Computed values

PBEsol on r²SCAN+rVV10 geometries predicts that the non-centrosymmetric Pca2_1 polymorph of bulk Hf0.5Zr0.5O2 (ordered alloy, at -1% biaxial strain in its (001) plane) (remark: not checked against measurements) has an optical permittivity normal to (001) of 5.23.

PBEsol on r²SCAN+rVV10 geometries predicts that the non-centrosymmetric Pca2_1 polymorph of bulk HfO2 (stress-free) (remark: not checked against measurements) has an optical permittivity normal to (001) of 5.

PBEsol on r²SCAN+rVV10 geometries gives T-phase (P4mm) bulk BaTiO3 (at -2.2% biaxial strain in its (001) plane) (remark: not checked against measurements) an optical permittivity normal to (001) of 5.24.